Computed values

La3YAs4 in Pm-3m
functional: DFT-LDA
volume: 26.9 Å³ per atom

MgCu2-type SrAl2 in Fd-3m
functional: PET-OMAD-S (machine-learned potential)
bulk modulus: 49 GPa

AgInTe2 in I-42d
functional: DFT (PBEsol)
bulk modulus: 44 GPa
expt.: bulk modulus 29.6 GPa (chalcopyrite)

3R-CaSi2 in R-3m, at 4 GPa
functional: DFT (PBE)
density of states within about 0.2 eV of the Fermi level: 0.234 states/eV per atom
mean Fermi velocity: 4.024 10⁵ m/s